Computed values

formula & space group & case & theory & remark & result \\
\hline
Ag(100) + 24.1 O/nm² (adsorbed on the bare surface) & - & 1.33 nm^2 surface supercell & r2SCAN+rVV10 & a rebuilt layer, which a real surface needn't reach; the slab may be too thin & initial-state mean Bader charge of the surface silver atoms that go on to bond 2 added O 0.01 e; mean atoms-in-molecules (AIM) Bader charge after the modification for surface Ag having 2 added O in its coordination shell 0.46 e; initial mean bond distance to back-bonded Ag neighbours, intact bonds, for surface Ag that takes up 2 added O 2.883 angstrom; ⟨d(Ag–Ag)⟩ of the intact back bonds after modification for surface Ag bonded to 2 of the added O atoms 3.126 angstrom \\
HCl/m-HfO$_{2}$(-111) at a coverage of 3.1 HCl per nm², starting from the clean surface & - & removal of one surface atom as H2O(g), 1.31 nm^2 surface supercell & HSE06//r2SCAN+rVV10 & not checked against measurements; a rebuilt layer, which a real surface needn't reach; an upper bound & energy of removal at the most favourable site found, using surface ligands where any are needed 1.11 eV \\
2H-molybdenum(IV) selenide & - & iron substituting for molybdenum & r2SCAN+rVV10 & - & number of unpaired spins in charge state +1 1; number of unpaired spins in charge state 0 2; number of unpaired spins in charge state -1 3; number of unpaired spins in charge state -2 4; Fe local moment for q = +1 (PAW sphere) 1.61 Bohr magnetons; Fe local moment for q = 0 (PAW sphere) 1.77 Bohr magnetons \\
amorphous Ga-Zn oxide (Ga:Zn = 2:1) & - & O atom (bonded to 3 Ga; 3.80 Å from the defect) at interstitial H (charge +1; as a hydroxyl; nearest metals Ga at 2.2 Å, Ga at 2.4 Å, Ga at 2.6 Å, Ga at 3.1 Å and Zn at 3.3 Å) & LAK on r2SCAN geometries & such values missed their lab check; a learned potential made the glass & oxygen-17 quadrupolar coupling C_Q 5.58 MHz \\
SiO$_{2}$/Si$_{0.5}$Ge$_{0.5}$(001) interface with the Si$_{0.5}$Ge$_{0.5}$ strained to Si & - & Si dangling bond (backed by two Si and one Ge, a centre of the Pb family) near the interface, 0.9 Å into the Si0.5Ge0.5 from interface 1, total charge 0, reaction: Si-H + H′2 → Si-H′ + HH′ & DFT-HSE06 & one path at one site in one model; the products have a lower arrangement; this method missed its lab check & relative energy of the final state (zero = neutral passivated site alone + H$_{2}$ gas) 0.24 eV \\
otherwise clean Si(001)-(2×1) surface & - & band of the Si-H stretch of SiH bonded to two Si and Sn (one mode per cell) at the reacting site before the step H* + H* → H2(g) (at the two atoms of one dimer (Si-H and Sn-H)), supercell cross-section 2.4 nm² & rev-vdW-DF2 & not checked against measurements & I$_{IR}$ per cell (E ⊥ surface) 10 km/mol \\
gaseous SiF4(NHMe2) & - & name: (dimethylamine)tetrafluorosilicon & binary-encounter-Bethe (BEB) theory on G0W0 levels//ωB97X-D3(BJ) & not checked against measurements & total electron impact ionisation cross-section at 200 eV 12.8 Å²; total electron impact ionisation cross-section at 500 eV 8.10 Å²; total electron impact ionisation cross-section at 1000 eV 5.07 Å² \\
CoSi$_{2}$ (cobalt disilicide) & Fm-3m & Ni on Co's site near Co on Si's site & PBEsol + defect scattering theory & not checked against measurements & dilute-limit defect resistivity per at.% 25.1 μΩ cm per at.% \\